Calculated properties

MgSiO3 with an amorphous structure, reaction Si-O + NH3 → Si-NH2 + H-O of one molecule with one Si-O bond, at one 1.62 Å bond picked as typical, with the attacked Si bonded to 4 O, and the leaving O to 1 Si and 3 Mg at angles of 80°, 128° and 139° to the bond; r2SCAN+rVV10 (remark: barely checked against measurements; a learned potential made the glass; other bonds change too; probably about 0.2 eV too low, to judge by coupled cluster on molecules; the search is unsure in glasses with a metal; the highest of 3 saddles; includes the molecule's move from another atom, where it may react more easily); activation barrier (from the molecule's lowest state beside the bond): 1.63 eV
α-alumina [R-3c, #167], cobalt interstitial defect, in its lowest form at each charge; DD-r2SCAN (remark: the supercell may bias an open shell's anisotropy; not checked against measurements); slope of the formation energy with tensile biaxial strain in the (001) plane (charge +1, Fermi level at the valence band top): -91 meV/%; slope of the formation energy with tensile strain under uniaxial stress along [100] (charge +1, Fermi level at the valence band top): -32 meV/%
adsorbed iridium cluster of 5 atoms on single-layer MoS2, lowest heaped or upright form; r2SCAN+rVV10; shortest Ir-Ir distance within the cluster: 2.40 Å; shortest distance to a surface S atom: 2.18 Å; net Bader charge on the cluster: 0.45 e; net Hirshfeld spin moment on the cluster: 0.6 μB; adhesion energy against the free cluster frozen in this shape (positive if bound): 6.81 eV
WBr3 on Si-terminated tetragonal WSi2(112); rev-vdW-DF2; zero-point energy change on adsorption: 0.02 eV; net Bader charge on the adsorbate: -1.14 e; work function change on adsorption (one adsorbate per 1.24 nm²): 0.44 eV; highest harmonic wavenumber of the adsorbate: 206 cm-1